{"formula": "amorphous SiO2 surface with a coverage of 4.1 OH/nm²", "case": "etch step (*O)SiF3 + FNO(g) → *ONO + SiF4(g) (FNO breaking the last Si-O back bond; once the site has reacted with 2 HF), scission of the 1.60 Å bond at the Si with starting bonds Si-F 1.56, 1.57, 1.57 Å and Si-O 1.60 Å, in-plane cell area 1.45 nm²", "xc": "r2SCAN+rVV10", "remark": "one patch of a glass that a learned potential made; one site of one small amorphous model; the surface is metastable, as it has a lower form", "change in perpendicular dipole moment per cell from the starting surface to the end of the step (positive towards the vacuum, any evolved gas removed) [e Å]": 0.03}